RbAg3Te2 (space group P-3m1) by optPBE-vdW (remark: doubtful: it relaxed to a cell whose proportions differ from the given one's by over 8%) -> formation energy -0.36 eV/atom
Na2TlInCl4 (space group P2/m) by HSE06+BSE -> binding energy E_b of the lowest-energy direct exciton 0.954 eV, optical gap (lowest bright exciton) 2.861 eV, RI at 589 nm (incl. excitons) 2.239
CsSrSb2As2 (space group Pm) by DFT (PBEsol) -> elastic Debye temperature θ_D 150.3 K
La3AlO (space group Pm-3m) by r2SCAN meta-GGA -> e-ph coupling constant 0.295, mean free path l_e of conduction electrons at room temperature 8.407 nm